First-principles data

compound  space group  system  theory  result
Pd2Ge  P31m, #157  Ti_Pd center (11-fold site), substituted fraction x = 1/18  r²SCAN  lattice constant a 6.667 Å; c-axis length 3.553 Å; avg. dopant–NN distance (11 neighbors) 2.852 Å; relative change in mean atomic volume 0.605 %
SrInB2O6  R-3, #148  Cd_In center, substituted fraction x = 1/4  r²SCAN  lattice constant a 5.014 Å; c-axis length 17.32 Å; avg. dopant–NN distance (6 neighbors) 2.198 Å; relative change in mean atomic volume 0.532 %
V6MoFe  Pm-3, #200  -  r²SCAN  lattice constant a 4.726 Å
Sr3ScTi2O9  P-3m1  La substituting for Sr (site 2 of 2), 1 in 6  PBEsol  lattice constant a 5.584 Å; c-axis length 6.838 Å; avg. dopant–NN distance (12 neighbors) 2.760 Å; relative change in mean atomic volume -0.433 %